We ran PET-OMAD-S (machine-learned potential) on Ca₄PbTe₅ in I4/mmm (remark: without LO-TO splitting) and found that its top zone-centre optical mode is 187 cm-1.